Simulation summary

PBEsol gives HfZrCN (P3m1, no. 156) a N(E) within ~0.2 eV of E$_{F}$ of 0.230 states/eV per atom, a Hill-averaged shear modulus G$_{H}$ of 150.7 GPa, a Young's modulus (Voigt–Reuss–Hill average) of 376.2 GPa, an elastic modulus C$_{11}$ of 476.5 GPa, an elastic modulus C$_{12}$ of 153.7 GPa and an elastic modulus C$_{13}$ of 113.7 GPa.